| Crystal | Symmetry | Case | Method | Result | experiment |
|---|---|---|---|---|---|
| LiCd2GaSe4 | I-42m | - | MACE-MPA-0+D3(BJ) (machine-learned potential) | average volume per atom 25.8 Å^3/atom | - |
| MnS (manganous sulfide) | P4_2/mnm | under 5 GPa | DFT (PBEsol) | unit-cell edge length a 6.487 Å; lattice parameter c 3.419 Å; calculated density 4.016 g/cc; average nearest-neighbor distance 2.243 Å; minimum distance from Mn to its nearest neighbors 2.243 Å; longest Mn–X distance (X = first-shell neighbor) 2.243 Å | MnS (alabandite, Fm-3m) at ambient pressure: density 4.05 g/cm³ (calculated from X-ray cell) |
| Pt2PdSi2 | P4/mbm | - | PET-OMat-S (machine-learned potential) | arithmetic mean of the Voigt and Reuss shear moduli 35.80 GPa; modulus of elasticity (Hill average) 100.9 GPa; elastic constant C11 235.8 GPa; elastic constant C12 158.4 GPa; elastic constant C13 165.3 GPa; elastic constant C33 216.5 GPa | - |
| Zn2SiSe4 | Fd-3m | - | DFT-LDA | lowest Γ-point phonon frequency excluding acoustic modes (imaginary reported as negative) 16.84 1/cm | - |
| Co2Pt | C2/m | ↑↓↑↓ spin order | DFT-LDA | largest local spin magnetic moment μ_spin 1.137 Bohr magnetons; total energy relative to the calculation initialised with parallel magnetic moments 270.5 meV per Co atom | - |
| TaSi2 | Pnma | - | LAK | R(589 nm) 37.45 %; index of refraction n for 589 nm light 3.409; extinction coefficient at 589 nm 1.536; index of refraction n for 193 nm light 2.380; extinction coefficient at 193 nm 3.343 | TaSi2 (P6222): refractive index 3.607 |
| PdAu | R-3m | - | AM05 | calculated band gap 0.00 eV | - |
| ordered Ta0.5Nb0.5Mo6 | R-3 | - | r2SCAN meta-GGA | unit-cell edge length a 11.85 Å; lattice parameter c 5.503 Å; calculated density 10.61 g/cc; average nearest-neighbor distance 2.721 Å; minimum distance from Ta to its nearest neighbors 2.751 Å; longest Ta–X distance (X = first-shell neighbor) 2.764 Å | - |